MGGAC predicts that InNO2 (space group P3121, No. 152) has a hole conductivity effective mass (directional harmonic mean) of 0.769 m0.
rVV10 gives TiGa3O6 (space group R3, No. 146) a net magnetic moment μ of 0.10 Bohr magnetons per atom.